First-principles data

At the PBEsol level, an orthorhombic CdHg2STe2(100) slab (No. 44) (11.2 Å thick layer) shows a calculated VBM–CBM gap of 0.43 eV.
According to HISS, the (11-20) surface of Mn2AuN (R-3m) (8.6 Å film) (remark: doubtful: this k-mesh is coarse for a metal) has a work function Φ of 3.99 eV.
According to rVV10, monoclinic HfTiSnS6 (No. 8) has a frequency of the lowest Γ-point optical mode (negative values denote imaginary frequencies) of -68.96 cm-1.
According to PET-OMAD-S (machine-learned potential), an orthorhombic Sc3Rh(010) slab (No. 62) (12.6 Å thick layer) has a γ_surf of 1.22 J m-2.
At the PBEsol level, a trigonal Ir2Co3Ag(11-20) slab (No. 156) (8.0 Å thick layer) shows a work function Φ of 4.62 eV.
At the PBEsol level, a cubic AuInSn(110) slab (No. 216) (7.0 Å thick layer) shows a γ_surf of 0.66 J m-2.
According to PBEsol, the neutral point defect v_Nb in cubic NbVMo2 (No. 225) (calculated in a cell of 32 atoms) has a N(E) within ~0.4 eV of EF of 0.818 states/eV per atom.
At the r²SCAN+SOC level, an orthorhombic CuAsSe(100) slab (No. 62) (11.6 Å thick layer) shows a valence band maximum below the vacuum level of 4.42 eV.
At the rev-vdW-DF2 level, triclinic SeS3 (No. 1) (remark: doubtful) shows a reciprocal of the direction-averaged inverse hole effective mass of 0.319 m₀.
According to HSE06, a tetragonal FeRh2Co(100) slab (No. 119) (3.6 Å thick layer) has a magnetic moment per atom of 2.00 μB/atom.
According to vdW-DF-cx, the point defect Ge_P in tetragonal TaPO5 (No. 129) (1/8 substitution) (remark: doubtful: it includes the strain energy of another functional's geometry) has a substitution energy E_sub of 4.49 eV.
According to optPBE-vdW, the point defect Cu_Ag in monoclinic RhAgTe4 (No. 10) (1/4 substitution) has a N(E) within ~0.4 eV of EF of 0.377 states/eV per atom.
At the HSE12 level, the (11-20) surface of Tl2MnSnCl6 (R-3) (7.4 Å film) (remark: not the ground state) shows a CBM depth below vacuum of 3.05 eV.
According to r2SCAN, P substituting for Bi in FrRb2Au3Bi2 (R-3m) (1 in 8) has a substitution energy E_sub of -0.44 eV.
According to HSE06, a tetragonal Ag3In(100) slab (No. 139) (4.2 Å thick layer) (remark: doubtful) has a N(E) within ~0.2 eV of EF of 0.252 states/eV per atom.
According to r2SCAN, the point defect Ge_Ga in cubic Sc6Ga2N (No. 225) (1/8 substitution) has a unit-cell edge length a of 8.768 Å, an average of the 12 shortest interatomic distances from the doping site of 3.098 Å and a change in cell volume per atom of -0.227 %.
According to mBEEF, the (11-20) surface of BaInGe (P3m1) (9.1 Å film) has a N(E) within ~0.2 eV of EF of 0.594 states/eV per atom.
At the PBEsol level, the neutral point defect V_Au in monoclinic PdAu2Al6 (No. 12) (vs. pure elements, 45 atoms/cell) shows a formation energy E_f of 2.67 eV.
At the PET-OMat-S (machine-learned potential) level, cubic CuPb2 (No. 225) shows a Hill shear modulus of 11.46 GPa, a modulus of elasticity (Hill average) of 31.42 GPa, an elastic tensor component C11 of 65.78 GPa, an elastic tensor component C12 of 28.02 GPa, an elastic tensor component C44 of 8.11 GPa and a Voigt-Reuss-Hill Poisson ratio ν_VRH of 0.371.
At the HISS level, a freestanding sheet of monoclinic Mo2SeTe3 (No. 8) (layer count 2) shows a calculated VBM–CBM gap of 1.29 eV.
According to GAM, a neutral O interstitial in Ti3Co (Cmcm) (24-atom cell, Co-rich) (remark: doubtful: it includes the strain energy of another functional's geometry) has a formation energy E_f of -1.88 eV.
At the optPBE-vdW level, Cd5HgO6 (C2/m) (remark: doubtful) shows a N(E) within ~0.4 eV of EF of 0.290 states/eV per atom.
At the r2SCAN level, a monoclinic Ga5P4Sb(010) slab (No. 8) (7.9 Å thick layer) shows a γ_surf of 0.75 J m-2.
At the PBEsol level, the neutral point defect V_Mg (next to 2 Mg and 6 Pd) in rhombohedral Mg4Pd3 (No. 148) (calculated in a cell of 28 atoms) shows a N(E) within ~0.4 eV of EF of 0.396 states/eV per atom.